cubic yttrium oxide (space group Ia-3), zirconium-oxygen pair (Zr_Y–O_i), charge 0, spin 1/2, on the Y site with 6 O at a mean 2.28 Å, about C1 symmetry, nucleus: O with 1 Zr at 2.12 Å, 1 O at 2.17 Å and 3 Y at 2.30 to 2.52 Å, part of the defect and with the most spin | hybrid DFT (HSE06) (remark: this charge is never the stable one) | smallest-magnitude principal value of the ¹⁷O hyperfine tensor: 41.0 MHz | intermediate-magnitude principal value of the ¹⁷O hyperfine tensor: 41.8 MHz | ¹⁷O HFC principal value A_ii (greatest in magnitude): -244 MHz | A_iso^core(¹⁷O): 81.8 MHz
Os2Al3 (space group I4/mmm), free-standing 0.75 nm diameter [100] nanowire, 10 atoms per repeat, as Al6Os4 | DFT (r2SCAN) (remark: magnetic here, unlike the bulk, perhaps spuriously; functionals differ widely on its moments; another spin state competes; another spin state is nearly tied, and may conduct very differently) | maximum magnetic moment per atomic site: 1.12 μB | lowest site magnetic moment (largest moment taken as positive): -0.13 μB | summed site magnetic moments Σm_i per 10-atom cell: 1.97 μB